Calculated properties

At the DFT-r2SCAN level, one nitrogen atom introduced into the amorphous Ti₃₅Al₁₅N₅₀ structure (in one cell, at the most stable site, with nearby atoms Al 1.98, Al 2.01, Ti 2.13, Ti 2.38, Ti 2.46, Ti 2.69, Ti 2.70 Å away) (remark: a learned potential made the glass) shows a N Bader charge of -2.05 e, an estimated nitrogen partial volume v_N of -0.1 Å^3 and a maximum atomic displacement in the host (occurring for Al) of 0.74 Å.
According to binary-encounter-Bethe (BEB) theory on Hartree-Fock orbitals with an ωB97M-V threshold, gaseous SeH(NEt2) (name: (diethylamido)hydridoselenium) (remark: not checked against measurements) has a k_ion (Maxwellian electrons, kBT = 2 eV) of 5.9e-16 m³/s, a k_ion (Maxwellian electrons, kBT = 3 eV) of 4.2e-15 m³/s, a k_ion (Maxwellian electrons, kBT = 5 eV) of 2.5e-14 m³/s and a k_ion (Maxwellian electrons, kBT = 10 eV) of 1.2e-13 m³/s.
At the DFT-HSE06 level, Cl on P's site in zinc-blende GaP (F-43m) (net spin 0 μB at charge +2 and 1 μB at charge +1) (remark: one charge is never the lowest (negative U); such barriers missed their lab check, and real ones can be far lower) shows a classical electron capture barrier at charge +2 from the configuration coordinate diagram of 2.14 eV and a non-radiative electron-capture barrier by Marcus theory, starting from charge state +2 of 1.43 eV.
According to r²SCAN+rVV10, the band of the Si-O stretch of OH bonded to Ru and Si (one mode per cell) at the reacting site after the step O-Ru(EtCp)* + N2H4 → O-Ru(NHNH2)* + EtCpH (earlier: Ru(EtCp)(dmpd) binds at O-H and loses dmpd as Hdmpd; dmpd = 2,4-dimethylpentadienyl) on Q³ α-cristobalite SiO₂(101) surface (4.9 SiOH nm⁻²) (1.6 nm² cell) (remark: not checked against measurements; the product may have lower forms) has an infrared intensity I⊥ (per cell, field perpendicular to the surface plane) of 33 km/mol.